Simulation summary

According to r2SCAN, Cs2Pd3Se4 [Fmmm] has a theoretical density of 5.619 g/cm3, a nearest-neighbor distance averaged over all atoms of 2.760 angstrom, a unit cell dimension a of 6.553 angstrom, a unit-cell parameter b of 11.16 angstrom, a unit-cell edge length c of 14.56 angstrom and a mean Pd–neighbor distance (4 nearest neighbors) of 2.475 angstrom.

According to HSE06, Fr2Rb2CuAg3Te4 [Cm] has a theoretical density of 5.751 g/cm3, a nearest-neighbor distance averaged over all atoms of 3.107 angstrom, a unit cell dimension a of 23.66 angstrom, a unit-cell parameter b of 4.768 angstrom, a unit-cell edge length c of 8.272 angstrom and a conventional unit cell angle β of 110.4 deg.

At the r2SCAN level, RbMgSbCl6 [P312] shows a theoretical density of 2.578 g/cm3, a nearest-neighbor distance averaged over all atoms of 2.622 angstrom, a unit cell dimension a of 6.738 angstrom, a unit-cell edge length c of 7.277 angstrom and a mean distance between the antimony site and the 6 closest atoms of 2.668 angstrom.

According to r2SCAN, Ga2CS [I-42d] has a theoretical density of 4.830 g/cm3.

At the r2SCAN level, bcc copper shows a theoretical density of 9.165 g/cm3, a nearest-neighbor distance averaged over all atoms of 2.464 angstrom, a unit cell dimension a of 2.845 angstrom and a shortest interatomic distance involving Cu of 2.464 angstrom. Experimentally, Cu (Fm-3m) has a density of 8.89 g/cm³ (rolled).

According to r2SCAN, Ag3AuTe2 [R32] has a theoretical density of 7.382 g/cm3, a nearest-neighbor distance averaged over all atoms of 2.648 angstrom, a unit cell dimension a of 8.165 angstrom, a unit-cell edge length c of 9.068 angstrom and a mean distance between the tellurium site and the 4 closest atoms of 2.681 angstrom. Measurements on Ag3AuTe2 (petzite, I4132) find a density of 9.214 g/cm³ (X-ray).

At the r2SCAN level, VWO5 [Amm2] shows a theoretical density of 5.981 g/cm3, a nearest-neighbor distance averaged over all atoms of 1.862 angstrom, a unit cell dimension a of 3.716 angstrom, a unit-cell parameter b of 3.758 angstrom, a unit-cell edge length c of 12.52 angstrom and a mean distance between the vanadium site and the 6 closest atoms of 1.948 angstrom.

At the r2SCAN level, Ga3AsN2 [P3m1] shows a theoretical density of 5.872 g/cm3, a nearest-neighbor distance averaged over all atoms of 2.026 angstrom, a unit cell dimension a of 3.434 angstrom, a unit-cell edge length c of 8.640 angstrom and a mean distance between the nitrogen site and the 4 closest atoms of 2.033 angstrom.

At the r2SCAN level, GaSiCN [P3m1] shows a theoretical density of 4.777 g/cm3, a nearest-neighbor distance averaged over all atoms of 1.853 angstrom, a unit cell dimension a of 3.116 angstrom, a unit-cell edge length c of 5.118 angstrom and a mean distance between the gallium site and the 4 closest atoms of 1.965 angstrom.

According to r2SCAN, CsCd2BO3Cl2 [R32] has a theoretical density of 3.330 g/cm3, a nearest-neighbor distance averaged over all atoms of 2.028 angstrom, a unit cell dimension a of 5.287 angstrom, a unit-cell edge length c of 30.13 angstrom and a mean Cd–neighbor distance (3 nearest neighbors) of 2.174 angstrom.

At the r2SCAN level, WNb4 [C2/m] shows a theoretical density of 10.54 g/cm3, a nearest-neighbor distance averaged over all atoms of 2.799 angstrom, a unit cell dimension a of 13.48 angstrom, a unit-cell parameter b of 4.623 angstrom, a unit-cell edge length c of 2.835 angstrom and a conventional unit cell angle β of 98.03 deg.

At the r2SCAN level, SrCuCl4 [I4/mcm] (remark: not the ground state) shows a theoretical density of 3.246 g/cm3, a nearest-neighbor distance averaged over all atoms of 2.404 angstrom, a unit cell dimension a of 6.888 angstrom, a unit-cell edge length c of 12.64 angstrom and an avg. 1NN shell distance (Cl site) of 2.284 angstrom.

According to r2SCAN, HfNb [P21/m] has a theoretical density of 11.24 g/cm3, a nearest-neighbor distance averaged over all atoms of 2.858 angstrom, a unit cell dimension a of 3.021 angstrom, a unit-cell parameter b of 4.685 angstrom, a unit-cell edge length c of 5.813 angstrom and a conventional unit cell angle β of 103.0 deg.

At the r2SCAN level, NiPd3Si8 [Pm-3m] shows a theoretical density of 5.465 g/cm3, a nearest-neighbor distance averaged over all atoms of 2.397 angstrom, a unit cell dimension a of 5.679 angstrom, a mean Ni–neighbor distance (8 nearest neighbors) of 2.365 angstrom and a mean Pd–neighbor distance (8 nearest neighbors) of 2.492 angstrom.

At the r2SCAN level, Sc4Zn3Ga [R-3m] shows a theoretical density of 5.003 g/cm3, a nearest-neighbor distance averaged over all atoms of 2.859 angstrom, a unit cell dimension a of 4.710 angstrom, a unit-cell edge length c of 23.09 angstrom and a mean distance between the gallium site and the 14 closest atoms of 3.090 angstrom.

According to PBEsol, RbNaS [F-43m] has a theoretical density of 2.487 g/cm3, a nearest-neighbor distance averaged over all atoms of 3.123 angstrom, a unit cell dimension a of 7.213 angstrom and a mean distance between the sodium site and the 4 closest atoms of 3.123 angstrom.

According to r2SCAN, Ni5Au [P4/mmm] has a theoretical density of 11.51 g/cm3, a nearest-neighbor distance averaged over all atoms of 2.460 angstrom, a unit cell dimension a of 2.611 angstrom, a unit-cell edge length c of 10.38 angstrom and a mean distance between the gold site and the 12 closest atoms of 2.687 angstrom.

At the r2SCAN level, ScTaAl4 [F-43m] shows a theoretical density of 5.583 g/cm3, a nearest-neighbor distance averaged over all atoms of 2.743 angstrom, a unit cell dimension a of 7.350 angstrom and a mean distance between the tantalum site and the 16 closest atoms of 3.081 angstrom.

At the r2SCAN+D3(BJ) level, Ge2AsPSe2 [P-1] shows a theoretical density of 4.671 g/cm3, a nearest-neighbor distance averaged over all atoms of 2.365 angstrom, a unit cell dimension a of 6.066 angstrom, a unit-cell parameter b of 7.544 angstrom, a unit-cell edge length c of 7.691 angstrom and a mean As–neighbor distance (3 nearest neighbors) of 2.442 angstrom.

According to r2SCAN, CaSnSe2 [C2/m] has a theoretical density of 4.903 g/cm3, a nearest-neighbor distance averaged over all atoms of 2.989 angstrom and a mean Sn–neighbor distance (6 nearest neighbors) of 2.993 angstrom.

According to r2SCAN, Ca6HfO8 [Fm-3m] has a theoretical density of 4.199 g/cm3, a nearest-neighbor distance averaged over all atoms of 2.250 angstrom, a unit cell dimension a of 9.529 angstrom and a mean distance between the hafnium site and the 6 closest atoms of 2.099 angstrom.

At the r2SCAN level, In3Bi2 [P-3m1] shows a theoretical density of 7.702 g/cm3, a nearest-neighbor distance averaged over all atoms of 3.147 angstrom, a unit cell dimension a of 5.019 angstrom, a unit-cell edge length c of 7.534 angstrom and a mean distance between the bismuth site and the 7 closest atoms of 3.206 angstrom.

According to PBEsol, Ga4Si [I4/m] has a theoretical density of 5.964 g/cm3, a nearest-neighbor distance averaged over all atoms of 2.790 angstrom, a unit cell dimension a of 6.792 angstrom, a unit-cell edge length c of 3.705 angstrom and a mean distance between the gallium site and the 12 closest atoms of 2.908 angstrom.

At the r2SCAN level, Ba2Cd3Ag [R-3m] shows a theoretical density of 6.776 g/cm3, a nearest-neighbor distance averaged over all atoms of 3.299 angstrom, a unit cell dimension a of 6.210 angstrom, a unit-cell edge length c of 15.84 angstrom and a mean distance between the cadmium site and the 6 closest atoms of 3.134 angstrom.